{"formula": "In2Se", "sg": "P-3m1", "xc": "HSE06+D3", "net magnetic moment [μB per atom]": 0.00}
{"formula": "Re2N", "sg": "P63/mmc", "xc": "rev-vdW-DF2", "net magnetic moment [μB per atom]": 0.00}
{"formula": "SnCu2Rb2Te4", "sg": "C2/c", "xc": "DFT (r2SCAN)", "net magnetic moment [μB per atom]": 0.00}
{"formula": "Ta2Te", "sg": "P4/nmm", "xc": "r2SCAN+rVV10", "net magnetic moment [μB per atom]": 0.00}
{"formula": "CoCuCa2N2", "sg": "Pmmm", "xc": "DFT (r2SCAN)", "net magnetic moment [μB per atom]": 0.00}
{"formula": "Zr2Sr3O7", "sg": "I4/mmm", "xc": "DFT (r2SCAN)", "net magnetic moment [μB per atom]": 0.00}
{"formula": "Zn3K2GeP4", "sg": "Cm", "xc": "r2SCAN+rVV10", "net magnetic moment [μB per atom]": 0.00}
{"formula": "EuSr2SbO6", "sg": "P21/c", "xc": "DFT (r2SCAN)", "net magnetic moment [μB per atom]": 0.60}
{"formula": "PtThP", "sg": "P-6m2", "xc": "DFT (r2SCAN)", "net magnetic moment [μB per atom]": 0.00}
{"formula": "Pd5ScSb", "sg": "P4/mmm", "xc": "DFT (r2SCAN)", "net magnetic moment [μB per atom]": 0.00}
{"formula": "Nd3Mg4Ge", "sg": "I4/mcm", "xc": "DFT (r2SCAN)", "remark": "4f moments left out; the magnetic order is undecided", "net magnetic moment [μB per atom]": 0.16}
{"formula": "PrBiSe2", "sg": "R-3m", "xc": "r2SCAN+rVV10", "remark": "4f moments left out", "net magnetic moment [μB per atom]": 0.00}
{"formula": "TlPd7", "sg": "Fm-3m", "xc": "DFT (r2SCAN)", "net magnetic moment [μB per atom]": 0.00}
{"formula": "Au2CaO4", "sg": "I41/a", "xc": "hybrid DFT (HSE06)", "net magnetic moment [μB per atom]": 0.00}
{"formula": "CuMgS2O8", "sg": "P21/c", "xc": "r2SCAN+U", "net magnetic moment [μB per atom]": 0.00}
{"formula": "SnTi4Se8", "sg": "R-3m", "xc": "r2SCAN+rVV10", "remark": "the magnetic order is undecided", "net magnetic moment [μB per atom]": 0.15}